DFT results

crystal; symmetry; system; functional; result
trigonal ZrZn2GeN4; P-3m1; -; r2SCAN meta-GGA; formation energy -0.43 eV per atom
FeH; Fm-3m; -; r2SCAN meta-GGA; volume 6.8 Å3/atom
hexagonal Mo3NiLi2N6; P6322; double counting: fixed, bands: r2scan, kelvin: 600; r2SCAN+DMFT at 600 K with a fixed double counting, paramagnetic; "PM-state E_gap (DMFT) 0.0 eV; maximum persistent local magnetic moment along one axis in the paramagnetic state (DMFT) 0.74 μB; largest instantaneous local magnetic moment along one axis from DMFT 1.67 μB"
orthorhombic SnZnBaSe4; Ama2; -; r2SCAN meta-GGA; volume 30.6 Å3/atom